DFT results

[rev-vdW-DF2] surface reaction Mo(NH)Br₃(ads) → MoBr₃(ads) + NH(ads) on Mo/N-terminated β-Mo₂N(001) (remark: a reactant or product has no intact minimum): Mo-N bond length in the transition state (breaking bond) = 2.96 Å, TS imaginary mode frequency with a frozen slab (absolute value) = 79 cm⁻¹, q_Bader(ads) at the TS = -1.53 e, ZPE correction to Ea,fwd = -0.03 eV
[rev-vdW-DF2] the reaction MoCpN* → Mo(Cp)* + N* on Mo(110): Mo-N bond length in the transition state (breaking bond) = 3.02 Å, TS imaginary mode frequency with a frozen slab (absolute value) = 231 cm⁻¹, q_Bader(ads) at the TS = -1.77 e, ZPE correction to Ea,fwd = -0.03 eV